First-principles data

BaMg4Ge2Si [P4/mmm] by HSE03 => calculated band gap Eg 0.00 eV
orthorhombic CsCuS [Cmcm] by PBEsol => electron effective mass 0.35 m0
tetragonal LaFeGa₅ [P4/mmm] by HSE03 (remark: not the ground state; doubtful) => lowest zone-center optical phonon frequency (negative if imaginary) 52.05 1/cm
hexagonal KSrSb [P6₃/mmc] by r2SCAN => hole effective mass (harmonic mean over directions) 0.193 m0
orthorhombic PbSn₃Te₃Se [Amm2] by PET-OMAD-S (machine-learned potential) => cell volume per atom 30.4 Å3/atom
tetragonal RbMgCsF₄ [I4mm], lattice parameters set to RbMgTlF₄ values by rev-vdW-DF2 => calculated band gap Eg 6.39 eV
monoclinic Cd₂SeS [C2/m] by PET-OMat-S (machine-learned potential) (remark: without LO-TO splitting) => top zone-centre optical mode 216 1/cm
cubic MnGa [P2₁3], lattice parameters set to MnSi values by PBEsol => magnetization M 0.70 Bohr magnetons per atom
LiCdInSe3 [Cm], +2.4% biaxial strain in the (001) plane by PBEsol (remark: doubtful) => mean high-frequency relative permittivity 6.756, direction-averaged n(0) 2.599
hexagonal Hf₂ZnN [P6₃/mmc] by SG4 => ΔEf -1.04 eV atom⁻¹
tetragonal V₂MoCu [P4/nmm] by r2SCAN => basal-plane ρe-ph at 300 K 20.50 uOhm cm, e-ph resistivity at 300 K (I ∥ c) 34.69 uOhm cm, electron-phonon coupling strength λ 0.353, electronic mean free path ℓ at 300 K 7.341 nm
monoclinic MgAgF₄ [P2₁/c] by HSE06 => cell volume per atom 12.6 Å3/atom
monoclinic Na₂MgTiTe₄ [P2/m] by HISS (remark: doubtful) => calculated minimum vertical band gap 0.591 eV
ZrZnCoAl [F-43m] by HSE06 => lowest zone-center optical phonon frequency (negative if imaginary) 132.9 1/cm
orthorhombic Fe₄BiAs [Imma] by r2SCAN => lowest zone-center optical phonon frequency (negative if imaginary) 74.85 1/cm
monoclinic TlLiZn₃O₄ [Cm] by MN15-L => hole effective mass (harmonic mean over directions) 0.851 m0